First-principles data

| formula | symmetry | system | functional | defect formation enthalpy ΔHf [eV] |
|---|---|---|---|---|
| orthorhombic TaNiAs | Pnma | V_As^{0} defect, under arsenic-rich conditions | r²SCAN | 2.17 |
| monoclinic Ba2Si3O8 | P2_1/c | V_O^{0} defect, 4e (0.5, 0.65, 0.71), O-rich environment | r²SCAN | 5.54 |
| orthorhombic CrCoSi | Pnma | V_Co^{0} defect, under cobalt-rich conditions | r²SCAN | 2.19 |
| rhombohedral Li7NbO6 | R3 | V_Li^{0} defect, 9b site (0.02, 0.73, 0.56), under Li-rich conditions | r²SCAN | 4.14 |